First-principles data

Calculations on YMg2Ga (P4/mmm) with DFT (r2SCAN) yield an interband ε2 (3 eV) of 10 and an interband ε2 (5 eV) of 7.2. With DFT (r2SCAN), we obtain for Mg6Ga2N (Fm-3m) (remark: metallic, and in good metals electrons carry most of the heat) an electronic thermal conductivity by Wiedemann Franz at 300 K of 42 W/(m K), a bulk over shear modulus of 2.02, a longitudinal sound speed of 5.62 km/s, a transverse sound speed of 3.07 km/s, a mean sound speed of 3.42 km/s, a Debye temperature of 393 K and a minimum lattice thermal conductivity of 0.97 W/(m K). With DFT (r2SCAN), we obtain for SrIrCuGa (R3m) a permittivity at 633 nm (ε1) of -5.6 and a permittivity at 633 nm (ε2) of 11. Calculations on AcMoO3 (Imma) with r2SCAN+U yield a volume of 14 Å³ per atom. With hybrid DFT (HSE06), we obtain for C18H13Cl2NO3 (P-1) a calculated least direct gap of 3.65 eV and a calculated band gap with spin-orbit coupling of 3.61 eV. With r2SCAN shifted to the HSE06 gap, we obtain for Cs2CdThO4 (P2/m) a refractive index at long wavelengths of 1.96, an electronic permittivity of 3.83, a refractive index at 589 nm of 2.00, a birefringence at long wavelengths of 0.072, a birefringence at 589 nm of 0.078 and a Abbe number of 31. With DFT (r2SCAN), we obtain for Mg3PdPt2Ga3 (P-62m) a reflectance (450 nm) of 67 %, a reflectance (550 nm) of 74 %, a reflectance (633 nm) of 75 % and a reflectance (650 nm) of 75 %. With r2SCAN+rVV10, we obtain for Cs3ScPu2Se6 (C2/m) an effective density of valence states at 300 K of 1.5e+19 per cm³, a distance to the next valence band of its spin of 0.16 eV and a distance to the valence top of the other spin of 1.26 eV. Calculations on C10H16N2S4 (P-1) with hybrid DFT (HSE06) yield a calculated least direct gap of 4.04 eV and a calculated band gap with spin-orbit coupling of 4.02 eV. With DFT (r2SCAN), we obtain for ScTi2PtN (I4/mcm) an interband ε2 (3 eV) of 14 and an interband ε2 (5 eV) of 11. With r2SCAN+U+rVV10, we obtain for CoPt(NH3)4(C2O4)2·4H2O (I222) a Curie Weiss temperature of -1.1 K. Calculations on PdV3S6 (P-1) with DFT (r2SCAN) yield an elastic constant (C11) of 123 GPa, an elastic constant (C12) of 32.9 GPa, an elastic constant (C13) of 48.3 GPa, an elastic constant (C22) of 128 GPa, an elastic constant (C23) of 49.1 GPa and an elastic constant (C33) of 107 GPa.